DFT results

Sb_Rh defect 4.3 Å below the Rh(111) surface / rev-vdW-DF2 / vertical offset of Sb above the highest atoms of the clean substrate -4.32 Å / deviation of the antimony atom from the regular lattice position 0.02 Å / Sb–Rh nearest-neighbour distance 2.71 Å / net charge on antimony (Bader partitioning) 0.74 e / maximum host-atom displacement Δr_max 0.10 Å